First-principles data

[HSE06] CaGa2Se2S2 in Cccm: calculated bandgap = 3.15 eV
[r²SCAN+rVV10] Rb2BiNpSe4 in P2/m, No. 10: electron occupation of the 4p subshell per rubidium atom = 6.0, barycentre of the filled part of the Rb 4p band referenced to the valence band edge Ev = -11.55 eV, electron occupation of the 6s subshell per bismuth atom = 2.0, barycentre of the filled part of the Bi 6s band referenced to the valence band edge Ev = -10.80 eV, electron occupation of the 6p subshell per bismuth atom = 2.2, electron occupation of the 6d subshell per neptunium atom = 1.9